DFT results

1. Zn₃Cu₂Gd (P6/mmm): r2SCAN meta-GGA volume-normalised absorption cross-section of a small spherical particle in water over 400–700 nm 27 μm²/μm³, volume-normalised absorption cross-section of a small spherical particle in water over 700–1350 nm 4.6 μm²/μm³
2. Ca2TiTaN4 (P2/m): r2SCAN meta-GGA volume-normalised absorption cross-section of a small spherical particle in water over 400–700 nm 7.6 μm²/μm³, volume-normalised absorption cross-section of a small spherical particle in water over 700–1350 nm 20 μm²/μm³
3. NaAg2BiO4 (P4/nmm): r2SCAN meta-GGA volume-normalised absorption cross-section of a small spherical particle in water over 400–700 nm 14 μm²/μm³, volume-normalised absorption cross-section of a small spherical particle in water over 700–1350 nm 11 μm²/μm³
4. In₃Hf₅ (P4/mmm): r2SCAN meta-GGA volume-normalised absorption cross-section of a small spherical particle in water over 400–700 nm 12 μm²/μm³, volume-normalised absorption cross-section of a small spherical particle in water over 700–1350 nm 5.1 μm²/μm³
5. GaAg₆ (R-3): r2SCAN meta-GGA volume-normalised absorption cross-section of a small spherical particle in water over 400–700 nm 27 μm²/μm³, volume-normalised absorption cross-section of a small spherical particle in water over 700–1350 nm 1.3 μm²/μm³
6. Sr2CoAuN (P4/mmm): r2SCAN meta-GGA volume-normalised absorption cross-section of a small spherical particle in water over 400–700 nm 23 μm²/μm³, volume-normalised absorption cross-section of a small spherical particle in water over 700–1350 nm 12 μm²/μm³
7. In₃Zn₄MgBa₂ (P-4m2): r2SCAN meta-GGA volume-normalised absorption cross-section of a small spherical particle in water over 400–700 nm 17 μm²/μm³, volume-normalised absorption cross-section of a small spherical particle in water over 700–1350 nm 6.7 μm²/μm³
8. CuLaBaSi₃ (Fmmm): r2SCAN meta-GGA volume-normalised absorption cross-section of a small spherical particle in water over 400–700 nm 12 μm²/μm³, volume-normalised absorption cross-section of a small spherical particle in water over 700–1350 nm 5.4 μm²/μm³